Calculated properties

Calculations on BaCaCu4Si4N2 (space group Cmmm) with DFT (LDA) yield a density of states within about 0.4 eV of the Fermi energy of 0.304 states/eV per atom. With DFT-PBEsol, we obtain for tetragonal Rh3NiAl2 (space group P4/mmm) a density of states within about 0.4 eV of the Fermi energy of 0.821 states/eV per atom, a degree of spin polarisation around E_F of -44.60 %, an ω_max(Γ) of the simulation cell of 370.9 cm⁻¹ and a largest atomic spin magnetic moment of 0.893 Bohr magnetons. Calculations on 1T-vanadium(IV) telluride with DFT (LDA) yield a density of states within about 0.4 eV of the Fermi energy of 0.946 states/eV per atom, a degree of spin polarisation around E_F of 30.54 % and a largest atomic spin magnetic moment of 0.822 Bohr magnetons. Calculations on monoclinic CaGe2As2 (space group C2/m) with rVV10 yield a density of states within about 0.4 eV of the Fermi energy of 0.092 states/eV per atom and an ω_max(Γ) of the simulation cell of 215.2 cm⁻¹.